Computed values

Formula  Symmetry  System  Theory  Energy at which optical absorption first reaches 10 per micrometre [eV]  Power reflection coefficient at 589 nm [%]  Refractive index n (λ = 589 nm)  Im(ñ) at 589 nm  Refractive index n (λ = 193 nm)  Im(ñ) at 193 nm
perovskite yttrium scandate  -  -  LAK  5.630  12.34  2.083  0.000  2.874  0.811
ordered YGa$_2$Sc$_{0.5}$Al$_{0.5}$N$_4$  Amm2  -3% [001] uniaxial strain, lateral dimensions fixed  DD-r2SCANH  4.393  16.93  2.398  0.000  2.970  1.482
BaPb$_2$Te$_3$ (barium lead telluride)  P$\bar{3}$m1  (0001) in-plane biaxial strain of +1%  r2SCAN  2.118  44.24  4.935  0.427  1.074  1.105
Ca$_4$TeSF$_4$  Cmmm  under uniaxial strain of +2.4% in the [010] direction  AM05  3.071  16.95  2.400  0.000  1.516  1.622
chalcopyrite CuBSe$_2$  -  -4.5% (001) biaxial strain, out-of-plane dimension fixed  HSE06  3.818  23.35  2.870  0.000  2.388  2.011
chalcopyrite-type CuPN$_2$  -  (001) in-plane biaxial strain of +1.2%  r2SCAN  3.487  19.01  2.546  0.000  2.159  0.917
scheelite-type LuVO4  I41/a  -  DSH  5.707  13.26  2.145  0.000  2.734  1.155
tungsten thiotetrachloride  P$\bar{1}$  -  HSE12s  2.999  17.55  2.442  0.000  1.923  0.714